Calculated properties

Calculations on TaNb2N3 [Cm, monoclinic] with DFT (PBEsol) yield an enthalpy of formation of -1.4 eV/atom.

With SCAN, we obtain for Sr2HfPbO6 [Pmm2, orthorhombic] an effective mass of electrons of 0.26 m_e.

With revPBE, we obtain for Cd2Zn2S3Se [P3m1, trigonal] an effective mass of electrons of 0.13 m_e.

With DFT (PBEsol), we obtain for ZnAl2O4 spinel a calculated band gap of 3.7 eV.

With DFT (PBEsol), we obtain for Cd2SiMoO7 [Cm, monoclinic] a smallest first-neighbour distance of molybdenum of 1.774 Å and a longest Mo bond length in the first coordination shell of 1.829 Å.

Calculations on Ti2AlCu [P4mm, tetragonal] with DFT (PBEsol) yield a volume of 15 Å3/atom.

Calculations on HfSnSe4 [P-3m1, trigonal] (+1.6% (0001) biaxial strain) with optB88-vdW (remark: doubtful: the gap is so narrow that the bands may be inverted) yield an effective mass of electrons of 0.40 m_e.

With DFT (PBE), we obtain for a sheet of Sb2Se2Te (biaxially strained in plane by -3%) (remark: without LO-TO splitting) an ω_max(Γ) of 206 1/cm.

With SevenNet-l3i5 (machine-learned potential), we obtain for cubic SrTiO3 [Pm-3m, cubic] (starting symmetry: Pmmm) an enthalpy of formation of -3.1 eV/atom. As measured, SrTiO3 (Pm-3m) has a formation enthalpy of -1672.4 kJ/mol (298 K).

With DFT (PBEsol), we obtain for PdNiGe2 [Pmn21, orthorhombic] (+0.75% (001) biaxial strain) a longest Ni bond length in the first coordination shell of 2.930 Å and a (001) out-of-plane strain of -0.811 %.

Calculations on NaAuO2 [C2/m, monoclinic] with r2SCAN meta-GGA yield a mean distance between the gold site and the 6 closest atoms of 2.354 Å.

With DFT (PBE), we obtain for L12 NbZn3 [Pm-3m, cubic] an elastic stiffness c44 of 89.64 GPa, a ν (Hill average) of 0.253, a polycrystalline longitudinal sound velocity of 5.287 km/s, a shear sound speed (polycrystalline) of 3.042 km/s and an elastic Debye temperature θ_D of 405.6 K.

With PBE+D3(BJ), we obtain for SnPtS4 [P2/m, monoclinic] (+1% (001) biaxial strain) a longest S bond length in the first coordination shell of 2.586 Å and a (001) out-of-plane strain of -0.406 %.

With rSCAN, we obtain for rhombohedral BiAlO3 (remark: doubtful: it includes the strain energy of another functional's geometry) an enthalpy of formation of -2.3 eV/atom.

Calculations on WTi3Te8 [P-6m2, hexagonal] with rVV10 yield an elastic stiffness c44 of 8.21 GPa.

With r2SCAN meta-GGA, we obtain for CuInSn [I4mm, tetragonal] (at 2 gigapascals) a volume strain ε_V of -3.179 %.

With PET-OMat-S (machine-learned potential), we obtain for hexagonal NiTe a lowest q = 0 optical phonon frequency ν_opt (minus sign if imaginary) of 96.95 1/cm.

Calculations on InGa3Se3S [P3m1, trigonal] (+1.6% (0001) biaxial strain) with DFT-LDA yield a calculated band gap of 0.3 eV.

With DFT (PBE), we obtain for In3Ga3WO12 [R3, rhombohedral] (-2% (0001) biaxial strain) a volume of 12 Å3/atom.

With PET-OMat-S+D3(BJ) (machine-learned potential), we obtain for WMo3S8 [Imm2, orthorhombic] a volume of 18 Å3/atom.

Calculations on TaMoSn2S8 [Pmm2, orthorhombic] (+1% (010) biaxial strain) with r2SCAN meta-GGA yield a DOS near E_F (about ±0.4 eV) of 0.331 states/eV per atom.

Calculations on Ti3VO8 [C222, orthorhombic] (-3% [100] uniaxial strain) with r2SCAN meta-GGA yield a max. atomic spin moment m_s of 0.943 μ_B, a strain energy per atom of 4.373 meV per atom and a σ (uniaxial, tension positive) of -3.659 GPa.

Calculations on In4Al2P5Sb [Cm, monoclinic] with PET-MAD-S 1.6 (machine-learned potential) yield an incompressibility of 64 GPa.

Calculations on Mn4InAlB4 [Cmmm, orthorhombic] (spin-paired calculation) with WC (remark: doubtful: it includes the strain energy of another functional's geometry) yield a total energy relative to the ferromagnetically initialized calculation of 0.70 meV per Mn atom.